{"formula": "orthorhombic ZrTi2N3", "sg": "Immm", "xc": "DFT-PBE", "volume [Å³ per atom]": 10.5}
{"formula": "tetragonal CoNi2Sn6", "sg": "I4/mmm", "xc": "DFT (LDA)", "density of states within about 0.2 eV of the Fermi level [states/eV per atom]": 0.401}
{"formula": "orthorhombic ScV2CoH6", "sg": "Amm2", "xc": "PET-OMat-S (machine-learned potential)", "volume [Å³ per atom]": 7.6}
{"formula": "trigonal W2SeTe3", "sg": "P-3m1", "case": "P-3m1 ordering, 5% unlike pairs", "xc": "r2SCAN+rVV10", "energy relative to the P3m1 order with 20% unlike pairs [meV/atom]": 1.437}
{"formula": "GaAlAsSb", "sg": "P3m1", "case": "+2% biaxial strain in the (0001) plane, other dimensions held", "xc": "PBE+D4", "theoretical smallest direct gap [eV]": 0.145}
{"formula": "monoclinic Al8C3Sn3", "sg": "C2/m", "case": "under 2.5 GPa", "xc": "PET-OMAD-S (machine-learned potential)", "volume [Å³ per atom]": 16.9}
{"formula": "rhombohedral Ge3Si2", "sg": "R-3m", "case": "biaxially strained by +2.4% in the (0001) plane, cell otherwise fixed", "xc": "GFN1-xTB (tight binding)", "energy relative to the unstrained cell [meV/atom]": 13.81, "mean in-plane stress, positive in tension [GPa]": 3.655}
{"formula": "tetragonal LiAu2As2", "sg": "I4/mmm", "case": "in the LiAu2P2 lattice", "xc": "DFT-r2SCAN", "density of states within about 0.2 eV of the Fermi level [states/eV per atom]": 0.199}
{"formula": "rock-salt lead monotelluride", "sg": "Fm-3m", "case": "[001] axis strained uniaxially by +1.2%", "xc": "GLLB-SC", "theoretical smallest direct gap [eV]": 1.367, "experimental value": "unstrained PbTe (rocksalt, Fm-3m): smallest direct gap = 0.32 eV (300 K)"}
{"formula": "trigonal AuInSe2", "sg": "P3m1", "xc": "DFT-PBE", "elastic constant C33 [GPa]": 29.93, "elastic constant C44 [GPa]": 5.06}
{"formula": "orthorhombic GeSiO4", "sg": "Cmmm", "case": "-1.5% biaxial strain parallel to (001)", "xc": "PBE+D3", "theoretical smallest direct gap [eV]": 2.722}
{"formula": "hexagonal Ni6BSi2", "sg": "P-62m", "case": "biaxially strained by +1.6% in the (10-10) plane, cell otherwise fixed", "xc": "DFT-PBEsol", "mean distance to the nearest neighbour [Å]": 2.230, "shortest distance from Si to its first shell of neighbours [Å]": 2.348, "longest distance from Si to its first shell of neighbours [Å]": 2.386}
{"formula": "GaAl2N3", "sg": "Cm", "case": "-2.4% uniaxial strain along [100]", "xc": "SevenNet-l3i5 (machine-learned potential)", "volume [Å³ per atom]": 10.8}
{"formula": "tetragonal Mo2Rh2Cu", "sg": "I4mm", "xc": "SevenNet-0 (machine-learned potential)", "volume [Å³ per atom]": 14.6}
{"formula": "cubic Ag2MnSn", "sg": "Fm-3m", "xc": "DFT (LDA)", "net magnetic moment [μB per atom]": 1.00}
{"formula": "orthorhombic tungstia", "sg": "Pbca", "xc": "DFT-PBE", "formation energy [eV per atom]": -2.14, "experimental value": "WO3 (distorted ReO3 type): formation enthalpy = -200 kcal/mol (298 K)"}
{"formula": "rhombohedral Rh5PtB6", "sg": "R32", "case": "+1% biaxial strain parallel to (0001)", "xc": "MACE-MPA-0 (machine-learned potential)", "energy relative to the unstrained cell [meV/atom]": 2.059, "mean in-plane stress, positive in tension [GPa]": 3.166}
{"formula": "orthorhombic Pt3HgO6", "sg": "Cmmm", "xc": "DFT-r2SCAN", "volume [Å³ per atom]": 12.0}
{"formula": "rock-salt SrO", "sg": "Fm-3m", "xc": "GW (G₀W₀@PBEsol)", "theoretical smallest direct gap [eV]": 5.123, "experimental value": "smallest direct gap = 5.79 eV (NaCl type, single crystal, 2 K, direct gap at X point)"}
{"formula": "In2Ge2O7", "sg": "Fd-3m", "xc": "DFT-PBEsol", "remark": "without LO-TO splitting", "highest zone-center phonon frequency [cm⁻¹]": 782}
{"formula": "orthorhombic Ta3As5", "sg": "Pmmm", "case": "under 8 GPa", "xc": "DFT-PBE", "density of states within about 0.2 eV of the Fermi level [states/eV per atom]": 0.530}
{"formula": "cubic Ta2MoGa", "sg": "Fm-3m", "case": "in the Ta2MoLi lattice", "xc": "DFT-PBEsol", "mean distance to the nearest neighbour [Å]": 2.747, "mean distance from the Ga site to its 8 nearest neighbours [Å]": 2.747}
{"formula": "cubic LuLaCrGa6", "sg": "F-43m", "xc": "PET-OMat-S (machine-learned potential)", "volume [Å³ per atom]": 19.3}
{"formula": "orthorhombic AlB3N4", "sg": "Imm2", "case": "under 4.5 GPa", "xc": "GFN1-xTB (tight binding)", "mean electron effective mass [electron masses]": 1.08}